DFT results

HSE06 + one-dimensional multiphonon theory predicts that a Co dopant on a Hf site in m-HfO$_{2}$ (total magnetic moment 2 μB for q = +1 and 3 μB for q = 0, metastable configuration at q = 0) (remark: the same atoms are lower as another defect; the spin is unsure; a lower electronic state was found; the host also self-traps holes; such values missed their lab check badly, and real capture can be far faster) has a direct MPE hole capture cross section at room temperature (initial charge 0) of 6.9e-16 cm², a direct MPE hole capture cross section at 150 K (initial charge 0) of 9.8e-16 cm², a direct MPE hole capture cross section at 450 K (initial charge 0) of 5.5e-16 cm², a hole capture coefficient C$_{p}$ at room temperature by direct multiphonon capture, initial charge state 0 of 4.5e-09 cm³/s and an E$_{a}$(σ$_{p}$) near 300 K, q = 0 before capture of -0.01 eV.